Calculated properties

Task: estimate the r2SCAN result for a Ga atom (bonded to 4 O at 1.83 to 1.89 Å) (the lower in coupling of 2 such) in amorphous InGaZnO₄ cooled from the melt at 270 K/ps (quenched sample no. 4, free of defects) (remark: such values missed their lab check; a learned potential made the glass).
Answer: C_Q(⁷¹Ga) 11.1 MHz and EFG asymmetry parameter η 0.23

Q: What does LDA give for (Li, Si)-codoped w-GaN with Li on 4.17% and Si on 8.33% of cation sites (fully relaxed, single Ga₄₂Si₄Li₂N₄₈ SQS) (remark: not checked against measurements)?
A: The electromechanical coupling coefficient k_t² is 1.8 %.

Q: What does PBEsol ΔSCF on r2SCAN geometries give for an O atom (bonded to 3 Hf at 2.04 to 2.24 Å; 4.7 Å into the monoclinic HfO2(001) from the electrode's outer plane) in a stack of monoclinic HfO2(001) between Ti3AlC(001) electrodes (remark: atoms' shifts narrowly missed their lab check; one small model of the interface; the stack's own moments are left out; the oxide's binding energies are probably too high)?
A: The O 1s core-electron binding energy (CEBE) from the Fermi level, with one-line calibration to experiment is 531.58 eV.

Q: What does r2SCAN-D4//ωB97X-D3(BJ) give for the gas-phase dissociative electron attachment e⁻ + GaMe2Br → GaMe2⁻ + Br (remark: not checked against measurements)?
A: The E_th (thermochemical, 0 K) is 3.24 eV.

Task: estimate the rev-vdW-DF2//r2SCAN+rVV10 result for the reaction [C4H9S]* + Ru(EtCp)2 → EtCp* + [C4H9S]Ru(EtCp) (Ru(EtCp)2 = bis(ethylcyclopentadienyl)ruthenium) at a full inhibitor layer of butanethiol (bound by BuSH → C4H9S* + ½ H2; 5.7 per nm²) on clean Ru(0001) surface (lateral cell area: 1.57 nm²) (remark: not checked against measurements; from a constrained structure, not a true saddle).
Answer: TS energy relative to separated reactants 8.35 eV and barrier height measured from the adsorbed state 8.84 eV

Q: What does transition-state theory on HSE06-D3(BJ)//r2SCAN+rVV10 give for the reaction O-[C4H12NSi]* + MoF6 → O-MoF5* + [C4H12NSi]F at a full inhibitor layer of bis(dimethylamino)dimethylsilane (bound by SiMe2(NMe2)2 + H* → SiC4H12N* + C2H7N; 1.8 per nm²), less one molecule per cell, on amorphous Al₂O₃ with 7.2×10¹⁴ OH/cm² (1.11 nm² periodic slab, gas held at 10 Pa) (remark: not checked against measurements; from a constrained structure, not a true saddle; one patch of a glass that a learned potential made; the slab has a lower form; with estimated vibrations)?
A: The log10 of the forward rate constant from the adsorbed state (s⁻¹) at 400 °C is 4.7.

Q: What does r2SCAN+rVV10 give for one Cd atom on free-standing nanoporous graphene with a H-terminated one-ring pore (6 C atoms removed, 6 rim atoms each bonded to one H) (at the highest point of the minimum-energy path through the sheet)?
A: The magnitude of z relative to the sheet midplane is 0.00 Å, the Cd Bader charge is 0.25 e, the atomic moment of cadmium by Hirshfeld analysis is 0.00 μB, the M_tot is 0 μB, the shortest Cd-H distance is 2.15 Å and the structural deformation energy of the sheet is 1.09 eV.

Task: estimate the LDA result for 3-layer MoSe₂ with AbA BcB AbA stacking (stacking order: bottom → top, anions: uppercase, doping: symmetric dual gate, carrier temperature: 300 K, geometry: fixed) (remark: not checked against measurements; rough if the carriers fill a light pocket).
Answer: Fermi level measured upward from the valence band edge for a 2D hole concentration of 3×10¹³ cm⁻² -68 meV, Fermi level measured upward from the valence band edge for a 2D hole concentration of 1×10¹³ cm⁻² -9 meV, Fermi level measured upward from the valence band edge for a 2D hole concentration of 0.3×10¹³ cm⁻² 31 meV, Fermi level relative to the conduction band minimum at an electron density of 0.3×10¹³ cm⁻² -68 meV, Fermi level relative to the conduction band minimum at an electron density of 1×10¹³ cm⁻² -34 meV and Fermi level relative to the conduction band minimum at an electron density of 3×10¹³ cm⁻² 1 meV

Q: What does r2SCAN-D4//ωB97X-D3(BJ) give for the gas-phase dissociative ionization e⁻ + PBr → P⁺ + Br + 2 e⁻ (remark: not checked against measurements)?
A: The E_th (thermochemical, 0 K) is 13.56 eV.

Q: What does transition-state theory on HSE06-D3(BJ)//r2SCAN+rVV10 give for the reaction N-AlMe(OiPr)* + N → N-AlMe(OCMe2)* + NH (hydrogen abstraction by a radical; following N-H* + AlMe2(OiPr) → N-AlMe(OiPr)* + CH4; the grafted Al is bonded to one N and one NH2 of the surface) on (101̄0) surface of AlN with one NH₂ group on each outermost aluminum atom and one hydrogen atom on each outermost nitrogen atom (periodic cell with a 0.93 nm² cross section) (remark: not checked against measurements)?
A: The common logarithm of the reaction rate in s⁻¹ per open site under 1 Torr of reactant gas at 100 °C is 2.2, the common logarithm of the reaction rate in s⁻¹ per open site under 1 Torr of reactant gas at 200 °C is 2.9, the common logarithm of the reaction rate in s⁻¹ per open site under 1 Torr of reactant gas at 300 °C is 3.3 and the common logarithm of the reaction rate in s⁻¹ per open site under 1 Torr of reactant gas at 400 °C is 3.7.

Task: estimate the transition-state theory on PBE0-D3(BJ) result for the gas-phase reaction Ta(NtBu)(NEtMe)3 + NH3 → Ta(NtBu)(NH2)(NEtMe)2 + HNEtMe (remark: not checked against measurements; the barrier from the reactants' complex may be much higher).
Answer: log10 of the rate per molecule in s⁻¹ at a co-reactant partial pressure of 100 Pa and 200 °C -1.3, log10 of the rate per molecule in s⁻¹ at a co-reactant partial pressure of 100 Pa and 300 °C -0.7 and log10 of the rate per molecule in s⁻¹ at a co-reactant partial pressure of 100 Pa and 400 °C -0.3

Task: estimate the ωB97M-V//ωB97X-D3(BJ) result for the gas-phase ion-pair formation e⁻ + TeH(NHMe) → Te(NHMe)⁺ + H⁻ + e⁻ (remark: not checked against measurements; a ground state's spin is unsure; spin-contaminated).
Answer: E_th (thermochemical, 0 K) 9.55 eV